Computed values

| crystal | method | interface distance d_int [Å] |
|---|---|---|
| Ta (110) on top of LaOBr (001) | r2SCAN+rVV10 | 2.30 |